Computed values

Compound  Space group  Case  Method  Remark  Highest zone-center phonon [cm⁻¹]
Y₃InC  Pm3̄m, No. 221  -  r2SCAN  without LO-TO splitting  346
HgAs₂O₆  P3̄1m, No. 162  (0001)-plane biaxial strain: +2.25%, cell clamped out of plane  PBEsol  without LO-TO splitting  678